Relaxed structures from a DFT study of interstitial H in amorphous In-W oxide (In:W = 5:1)

They can include metastable forms and reference structures, such as a clean host or a free molecule. Learned potentials proposed many of the starting structures, and made any amorphous part.

A periodic cell (HIn50O105W10, charge -1), relaxed in r2SCAN:
166
Lattice="13.115 0 0 0 13.115 0 0 0 13.115" pbc="T T T"
O 1.983 5.589 0.064
In 6.924 11.248 0.137
O 6.299 2.117 0.193
In 1.648 12.009 0.165
O 5.793 9.357 0.274
O 4.845 4.446 0.486
O 10.758 5.714 0.468
W 9.639 9.32 0.542
O 11.091 10.584 0.489
In 4.576 1.041 0.558
In 12.391 1.58 0.571
O 12.981 7.518 0.855
O 6.2 6.732 0.973
In 2.869 3.917 1.179
W 6.402 4.935 1.158
O 5.813 12.565 1.172
O 10.73 13.105 1.217
O 0.745 10.447 1.342
O 0.363 0.05 1.527
In 9.863 4.041 1.544
O 8.402 10.318 1.457
O 3.127 12.781 1.5
O 8.464 2.346 1.707
O 3.343 8.634 1.694
In 1.791 6.906 1.785
O 10.255 8.317 1.848
O 1.168 2.79 2.006
O 0.06 5.429 2.079
O 3.888 2.254 2.189
O 11.385 2.528 2.238
O 8.108 5.136 2.219
In 11.976 11.67 2.197
In 5.422 8.566 2.298
In 11.539 6.737 2.423
In 2.029 1.015 2.637
O 3.076 5.49 2.562
In 9.83 1.024 2.82
In 4.731 11.873 2.776
O 5.812 4.406 2.958
O 6.195 10.369 3.012
In 1.709 9.853 3.113
In 12.821 3.762 3.197
O 10.772 4.86 3.388
O 10.255 10.704 3.401
O 8.104 13.089 3.366
O 1.248 7.914 3.501
In 8.187 11.03 3.577
O 5.547 7.246 3.885
O 13.075 10.814 3.904
O 3.235 10.921 3.877
O 11.678 13.041 3.938
In 4.973 2.374 4.019
O 4.385 0.348 4.104
In 7.279 5.644 4.065
In 4.088 5.51 4.323
O 1.287 0.258 4.435
O 8.729 7.241 4.352
O 11.705 7.563 4.4
O 9.5 1.967 4.641
In 11.41 9.637 4.677
O 3.51 3.542 4.896
O 0.261 4.612 4.998
In 10.106 3.848 5.109
In 0.474 6.8 5.106
W 12.849 12.599 5.237
O 6.588 2.513 5.313
In 7.855 0.764 5.368
In 3.154 12.385 5.455
O 2.485 6.138 5.598
O 7.837 11.664 5.571
O 8.435 4.957 5.695
O 6.499 9.587 5.708
O 5.803 5.584 5.758
In 5.725 7.729 6.032
W 9.299 7.371 6.057
In 1.955 3.973 6.19
O 10.031 8.973 6.187
O 11.963 11.12 6.184
O 12.397 0.754 6.354
O 1.293 11.795 6.362
O 0.912 8.361 6.532
O 4.47 11.127 6.52
O 6.139 0.02 6.573
W 6.266 11.2 6.603
In 6.886 3.979 6.815
O 3.159 0.743 6.987
O 10.824 3.495 6.953
O 10.417 6.307 6.987
O 7.779 7.542 7.031
O 8.751 0.931 7.361
O 4.259 8.083 7.403
In 0.285 10.099 7.382
In 2.393 7.022 7.525
O 0.948 2.847 7.595
O 5.121 3.445 7.84
In 4.91 1.261 7.965
In 12.058 2.211 7.976
O 2.891 4.812 7.965
O 0.511 5.977 7.955
In 1.607 0.045 8.13
O 6.724 10.78 8.252
O 8.138 3.586 8.539
In 10.063 4.622 8.531
H 8.475 5.909 8.64
O 12.975 0.659 8.998
O 6.673 1.506 9.029
O 5.125 6.078 9.045
O 0.944 11.24 8.965
W 8.447 1.284 9.063
O 4.941 12.552 9.106
In 1.052 4.295 9.204
W 4.414 4.474 9.296
In 12.433 6.877 9.304
In 8.2 7.569 9.269
O 12.719 8.967 9.296
O 9.068 9.454 9.276
O 10.197 1.989 9.41
O 12.019 3.951 9.4
O 2.448 7.839 9.498
In 4.602 8.338 9.455
O 3.653 2.263 9.678
O 10.487 7.206 9.919
O 8.545 12.789 9.872
O 3.694 10.282 9.97
In 7.736 10.807 10.091
O 2.604 13.005 10.057
O 6.571 8.716 10.151
In 10.87 9.48 10.223
In 1.579 9.735 10.263
O 2.972 4.828 10.443
O 5.609 3.969 10.549
O 1.225 2.689 10.577
In 7.649 4.263 10.629
W 4.317 11.97 10.634
O 9.76 4.64 10.719
O 11.044 11.472 10.658
In 12.814 12.6 10.652
O 0.303 6.02 10.959
W 2.556 1.64 11.065
O 8.069 2.216 11.121
In 11.088 2.936 11.138
O 7.726 6.376 11.069
O 5.992 11.418 11.271
In 2.37 6.623 11.351
O 4.375 7.624 11.581
O 4.287 0.415 11.692
O 0.476 10.913 11.739
O 11.552 0.826 11.826
In 9.817 6.489 11.847
O 1.229 0.54 12.014
In 6.483 7.739 12.108
O 1.746 8.563 12.079
O 8.675 10.709 12.091
O 10.925 8.585 12.185
O 3.348 11.181 12.312
In 10.162 12.367 12.35
O 3.102 2.438 12.631
O 12.514 3.401 12.628
In 3.669 9.227 12.814
O 8.29 0.182 12.928
O 9.812 2.817 12.875
O 8.545 8.065 12.856
W 8.054 1.961 12.995
O 7.52 4.329 12.966
In 12.92 5.395 12.987
In 12.916 9.282 12.951

A periodic cell (HIn50O105W10, charge -1), relaxed in HSE06:
166
Lattice="13.115 0 0 0 13.115 0 0 0 13.115" pbc="T T T"
O 1.993 5.586 0.075
In 6.908 11.223 0.139
In 1.653 12.018 0.146
O 6.304 2.074 0.172
O 5.799 9.34 0.272
O 4.851 4.424 0.515
O 10.761 5.724 0.456
W 9.646 9.332 0.534
O 11.079 10.615 0.515
In 4.574 1.034 0.568
In 12.329 1.594 0.584
O 13.003 7.55 0.887
O 6.202 6.717 0.955
O 10.717 0.017 1.24
In 2.876 3.912 1.202
W 6.401 4.934 1.165
O 5.796 12.54 1.161
O 0.76 10.474 1.329
O 8.402 10.31 1.446
O 0.341 0.071 1.488
In 9.857 4.06 1.548
O 3.111 12.792 1.501
O 8.466 2.365 1.689
O 3.364 8.625 1.663
In 1.81 6.913 1.776
O 10.242 8.319 1.825
O 1.178 2.815 2.051
O 0.048 5.44 2.064
O 3.885 2.235 2.201
O 8.102 5.148 2.215
In 11.961 11.694 2.2
O 11.375 2.552 2.252
In 5.412 8.572 2.297
In 11.545 6.754 2.401
In 1.985 1.011 2.61
O 3.068 5.487 2.572
In 9.795 1.05 2.817
In 4.726 11.876 2.776
O 5.821 4.427 2.958
O 6.187 10.37 3.004
In 1.697 9.877 3.098
In 12.812 3.793 3.196
O 10.767 4.867 3.396
O 10.228 10.707 3.412
O 8.098 13.097 3.377
O 1.364 7.93 3.505
In 8.171 11.046 3.562
O 5.546 7.26 3.881
O 13.052 10.808 3.876
O 3.226 10.931 3.858
In 4.944 2.356 4.036
O 11.689 13.031 3.954
O 4.421 0.324 4.125
In 7.269 5.66 4.056
In 4.089 5.514 4.32
O 11.787 7.605 4.331
O 1.287 0.234 4.414
O 8.737 7.224 4.374
O 9.472 1.975 4.635
In 11.377 9.634 4.668
O 3.516 3.554 4.9
O 0.293 4.657 4.969
In 10.084 3.844 5.109
In 0.527 6.831 5.061
W 12.865 12.57 5.227
O 6.564 2.501 5.312
In 7.837 0.764 5.37
In 3.163 12.379 5.45
O 2.506 6.142 5.614
O 7.807 11.66 5.553
O 8.41 4.942 5.675
O 5.799 5.597 5.743
O 6.475 9.586 5.732
In 5.697 7.734 6.032
W 9.263 7.335 6.083
In 1.955 3.994 6.171
O 10.048 8.904 6.193
O 11.988 11.078 6.169
O 1.304 11.768 6.332
O 12.421 0.701 6.356
O 4.481 11.136 6.52
O 6.147 0.015 6.596
O 0.915 8.323 6.551
W 6.268 11.2 6.609
In 6.858 3.979 6.796
O 10.849 3.466 6.93
O 3.165 0.702 7.012
O 10.361 6.258 7.007
O 7.752 7.54 7.034
O 8.745 0.942 7.354
O 4.25 8.068 7.416
In 0.299 10.067 7.365
In 2.388 7.003 7.548
O 0.932 2.874 7.553
O 5.112 3.438 7.841
In 4.91 1.249 7.983
In 12.084 2.184 7.959
O 2.885 4.794 7.959
O 0.519 5.983 8.048
In 1.629 13.084 8.138
O 6.74 10.786 8.247
O 8.137 3.619 8.506
In 10.085 4.567 8.517
H 8.443 5.937 8.677
O 0.988 11.189 8.927
O 13.005 0.631 8.988
W 8.445 1.29 9.047
O 6.685 1.535 9.018
O 5.096 6.064 9.03
O 4.966 12.553 9.14
In 1.053 4.264 9.183
W 4.406 4.47 9.291
In 8.197 7.578 9.298
O 12.707 8.979 9.307
O 9.062 9.453 9.327
O 10.181 1.998 9.404
O 12.031 3.896 9.4
In 12.451 6.9 9.376
O 2.448 7.841 9.51
In 4.593 8.333 9.459
O 3.675 2.252 9.7
O 8.529 12.799 9.834
O 10.506 7.228 9.966
O 3.702 10.285 9.982
In 7.732 10.824 10.094
O 2.632 12.996 10.05
O 6.557 8.693 10.152
In 10.875 9.503 10.238
In 1.581 9.731 10.269
O 2.967 4.838 10.427
O 5.617 3.994 10.525
O 1.26 2.679 10.566
In 7.655 4.277 10.598
W 4.319 11.963 10.642
O 9.767 4.648 10.684
O 11.043 11.491 10.678
In 12.799 12.623 10.668
O 0.289 6.045 11.022
W 2.571 1.629 11.068
O 8.073 2.247 11.111
In 11.078 2.942 11.137
O 7.733 6.366 11.108
O 5.988 11.408 11.278
In 2.365 6.618 11.358
O 4.372 7.625 11.579
O 4.271 0.395 11.711
O 0.474 10.918 11.724
O 11.539 0.832 11.838
In 9.816 6.482 11.845
O 1.242 0.522 11.976
In 6.48 7.733 12.108
O 1.749 8.567 12.075
O 8.665 10.746 12.098
O 10.953 8.642 12.201
O 3.348 11.168 12.314
In 10.161 12.373 12.372
O 3.092 2.418 12.637
O 12.504 3.396 12.63
O 8.569 8.101 12.815
In 3.675 9.22 12.801
O 8.319 0.23 12.912
O 9.807 2.855 12.869
W 8.053 1.99 12.979
O 7.498 4.298 12.981
In 12.932 5.379 13.003
In 12.933 9.295 12.96

A periodic cell (HIn50O105W10, charge -1), relaxed in r2SCAN:
166
Lattice="13.115 0 0 0 13.115 0 0 0 13.115" pbc="T T T"
O 1.944 5.574 0.089
O 8.263 7.997 0.072
In 6.92 11.186 0.175
In 1.644 11.886 0.164
O 11.075 10.476 0.319
O 5.73 9.354 0.424
O 4.688 4.387 0.505
O 10.674 5.619 0.472
W 9.565 9.172 0.482
In 12.34 1.529 0.608
O 6.282 2.238 0.594
In 4.603 1.02 0.66
O 12.886 7.48 0.734
O 6.002 6.63 1.061
W 6.273 4.833 1.173
O 5.843 12.529 1.225
O 10.719 13.038 1.201
In 2.773 3.917 1.292
O 0.663 10.328 1.272
O 8.449 10.376 1.443
O 3.141 12.672 1.48
O 0.364 13.104 1.466
In 9.769 4.012 1.593
O 8.48 2.322 1.765
In 1.701 6.934 1.762
O 3.304 8.612 1.786
O 10.236 8.35 1.896
O 1.077 2.764 2.034
O 0.006 5.442 2.114
In 11.989 11.546 2.087
O 11.34 2.519 2.213
O 7.979 5.085 2.204
O 3.778 2.183 2.276
In 11.456 6.728 2.366
In 5.392 8.502 2.44
In 1.978 0.957 2.55
O 2.932 5.5 2.657
In 9.845 1.003 2.818
In 4.801 11.814 2.841
O 5.714 4.275 3.024
In 1.704 9.838 3.04
In 12.744 3.763 3.216
O 6.223 10.286 3.156
O 10.375 10.729 3.344
O 10.729 4.823 3.412
O 1.101 7.929 3.477
In 8.287 10.928 3.482
O 8.178 12.998 3.451
O 11.791 0.031 3.817
O 0.023 10.844 3.883
O 3.267 10.828 3.866
O 5.538 7.111 3.957
In 4.928 2.367 4.062
In 7.218 5.614 4.069
O 4.55 0.274 4.195
O 8.76 7.177 4.32
O 1.432 0.16 4.367
In 4.051 5.53 4.357
O 11.586 7.546 4.376
In 11.503 9.676 4.642
O 9.529 1.954 4.669
O 3.473 3.566 4.973
O 0.154 4.597 5.055
In 0.37 6.82 5.091
In 10.162 3.856 5.221
W 12.89 12.695 5.15
In 7.999 0.667 5.379
In 3.17 12.285 5.413
O 8.309 4.666 5.544
O 8.004 11.229 5.532
O 6.37 2.227 5.623
O 2.372 6.17 5.679
O 5.746 5.418 5.832
W 9.605 7.287 5.896
O 6.556 9.17 5.858
O 11.886 11.371 6.032
O 12.636 0.99 6.193
In 1.923 4.117 6.212
O 10.283 8.911 6.214
O 4.68 11.048 6.33
O 1.275 11.77 6.378
O 10.658 5.957 6.505
In 5.83 7.381 6.467
W 6.477 10.857 6.543
O 0.74 8.405 6.554
H 3.919 9.278 6.699
O 6.596 12.854 6.676
In 6.931 3.942 6.939
O 3.316 0.598 6.981
O 8.233 7.269 7.05
O 9.391 0.252 7.142
O 10.617 3.283 7.142
O 4 8.397 7.113
In 5.283 1.16 7.41
In 0.021 10.195 7.412
In 2.252 7.207 7.571
O 1.095 3.137 7.775
In 12.246 2.247 7.897
O 5.147 3.21 7.939
O 3.41 5.177 7.939
In 1.733 13.014 8.126
O 7.466 1.989 8.223
O 0.557 6.078 8.208
O 6.716 10.517 8.265
O 5.954 7.205 8.521
O 8.038 4.8 8.557
In 10.188 4.758 8.6
W 8.776 0.852 8.675
O 13.07 0.635 8.902
O 1.004 11.188 9.021
In 7.929 7.516 9.185
O 5.246 13.013 9.201
W 4.165 4.149 9.276
In 11.043 9.91 9.273
O 9.101 9.24 9.362
O 10.129 1.694 9.486
O 11.958 3.725 9.462
In 0.839 4.402 9.514
O 10.447 6.687 9.516
In 12.47 7.132 9.51
O 2.583 8.002 9.536
In 4.71 8.531 9.52
O 3.914 10.559 9.639
O 8.197 12.634 9.7
O 3.707 2.491 9.927
O 2.73 0.007 10.008
O 5.52 4.809 10.197
In 7.768 10.617 10.166
O 2.781 4.882 10.376
O 12.754 8.927 10.424
O 6.573 8.903 10.523
In 1.753 9.907 10.456
O 10.872 11.61 10.464
W 4.467 12.133 10.508
O 1.231 2.63 10.619
In 7.581 4.332 10.6
In 12.727 12.593 10.569
O 9.713 4.456 10.787
O 0.245 5.944 11.025
O 7.817 6.459 11.029
W 2.479 1.564 11.238
In 11.031 2.816 11.185
O 7.575 2.338 11.252
O 5.979 11.527 11.336
In 2.385 6.668 11.398
O 4.378 7.621 11.614
In 9.842 6.386 11.723
O 4.23 0.436 11.793
O 11.547 0.779 11.838
O 0.391 11.052 11.779
O 1.218 0.486 12.029
O 3.199 11.043 12.01
O 8.64 10.656 12.114
In 6.432 7.661 12.228
O 10.599 8.315 12.196
O 1.813 8.564 12.181
In 10.153 12.249 12.374
O 12.468 3.345 12.64
In 12.754 9.186 12.652
O 3.003 2.381 12.778
O 9.672 2.706 12.84
O 8.231 0.172 12.861
O 7.369 4.457 12.899
In 3.699 9.228 12.917
W 7.956 1.935 13.01
In 12.866 5.345 13.04

A periodic cell (HIn50O105W10, charge -1), relaxed in HSE06:
166
Lattice="13.115 0 0 0 13.115 0 0 0 13.115" pbc="T T T"
O 1.951 5.576 0.096
O 8.234 8.043 0.064
In 1.637 11.902 0.146
In 6.903 11.163 0.18
O 11.065 10.474 0.323
O 5.714 9.345 0.425
O 4.707 4.346 0.541
O 10.68 5.621 0.463
W 9.553 9.174 0.477
In 12.296 1.538 0.615
O 6.29 2.163 0.574
In 4.592 1 0.657
O 12.893 7.497 0.739
O 6.002 6.608 1.017
W 6.279 4.834 1.187
O 5.818 12.499 1.216
O 10.71 13.047 1.216
In 2.781 3.91 1.305
O 0.664 10.357 1.262
O 0.35 0.015 1.437
O 8.444 10.381 1.439
O 3.118 12.683 1.469
In 9.763 4.029 1.594
O 8.483 2.343 1.756
In 1.71 6.93 1.757
O 3.304 8.618 1.764
O 10.201 8.332 1.877
O 1.094 2.785 2.078
O 13.11 5.454 2.096
In 11.982 11.563 2.086
O 11.338 2.53 2.225
O 7.975 5.111 2.211
O 3.773 2.167 2.272
In 11.459 6.742 2.348
In 5.371 8.522 2.442
In 1.959 0.957 2.539
O 2.929 5.496 2.656
In 9.83 1.028 2.82
In 4.794 11.822 2.845
O 5.732 4.266 3.025
In 1.696 9.853 3.02
O 6.211 10.294 3.149
In 12.739 3.788 3.206
O 10.369 10.726 3.325
O 10.725 4.825 3.411
O 1.178 7.935 3.475
In 8.286 10.943 3.464
O 8.196 13.002 3.481
O 11.796 0.026 3.835
O 3.254 10.84 3.841
O 5.528 7.088 3.894
O 0.012 10.841 3.859
In 4.901 2.369 4.062
In 7.206 5.632 4.071
O 4.533 0.276 4.189
In 4.048 5.551 4.349
O 11.639 7.58 4.325
O 1.427 0.147 4.351
O 8.736 7.188 4.375
In 11.485 9.684 4.623
O 9.508 1.975 4.668
O 3.481 3.594 4.972
O 0.187 4.642 5.015
In 0.399 6.852 5.066
W 12.903 12.679 5.145
In 10.132 3.872 5.218
In 7.978 0.706 5.375
In 3.176 12.269 5.41
O 8.273 4.651 5.535
O 7.99 11.148 5.512
O 6.345 2.228 5.619
O 2.385 6.181 5.699
O 5.742 5.449 5.835
W 9.579 7.302 5.938
O 6.515 9.125 5.889
O 11.911 11.343 6.018
O 12.655 0.954 6.2
In 1.913 4.138 6.181
O 10.3 8.902 6.208
O 4.688 11.022 6.312
O 1.283 11.76 6.363
O 10.639 5.972 6.474
In 5.809 7.362 6.541
W 6.481 10.829 6.524
O 0.742 8.394 6.562
O 6.579 12.832 6.61
H 3.94 9.267 6.731
In 6.9 3.933 6.929
O 3.328 0.554 6.99
O 9.374 0.257 7.132
O 10.697 3.325 7.114
O 8.248 7.274 7.123
O 3.993 8.387 7.146
In 5.287 1.128 7.41
In 0.016 10.176 7.409
In 2.24 7.214 7.586
O 1.094 3.184 7.753
In 12.285 2.245 7.885
O 5.135 3.184 7.943
O 3.454 5.191 7.959
In 1.748 12.963 8.129
O 7.435 1.93 8.211
O 6.76 10.532 8.238
O 0.571 6.094 8.257
O 8.056 4.699 8.543
In 10.195 4.729 8.61
O 5.962 7.225 8.576
W 8.769 0.843 8.666
O 13.097 0.621 8.897
O 1.044 11.139 8.992
In 7.919 7.585 9.232
O 5.253 12.99 9.207
W 4.172 4.146 9.275
In 11.055 9.937 9.289
O 9.116 9.266 9.405
O 10.096 1.717 9.467
O 11.968 3.693 9.47
In 0.839 4.4 9.521
O 10.479 6.654 9.522
In 12.479 7.13 9.547
O 2.579 8.006 9.548
In 4.693 8.53 9.553
O 3.941 10.556 9.658
O 8.223 12.623 9.69
O 3.71 2.498 9.939
O 2.753 0.008 9.996
O 5.531 4.79 10.18
In 7.761 10.636 10.176
O 2.788 4.885 10.368
O 6.571 8.923 10.537
O 12.735 8.92 10.453
In 1.736 9.898 10.467
O 10.89 11.625 10.486
W 4.465 12.132 10.508
O 1.253 2.63 10.61
In 7.592 4.333 10.589
In 12.725 12.623 10.585
O 9.717 4.459 10.785
O 0.251 5.93 11.044
O 7.829 6.461 11.031
W 2.489 1.566 11.23
In 11.025 2.819 11.192
O 7.591 2.355 11.251
In 2.385 6.66 11.402
O 5.969 11.543 11.35
O 4.377 7.628 11.614
In 9.856 6.378 11.711
O 4.218 0.434 11.793
O 11.533 0.788 11.846
O 0.389 11.058 11.767
O 1.226 0.475 11.984
O 3.189 11.037 12.008
O 8.63 10.679 12.122
In 6.424 7.666 12.228
O 10.573 8.309 12.207
O 1.816 8.558 12.174
In 10.149 12.252 12.385
O 12.462 3.342 12.647
In 12.757 9.199 12.666
O 8.261 0.206 12.849
O 2.983 2.369 12.775
O 9.677 2.728 12.846
O 7.362 4.411 12.927
In 3.691 9.231 12.91
W 7.961 1.953 12.999
In 12.875 5.335 13.046
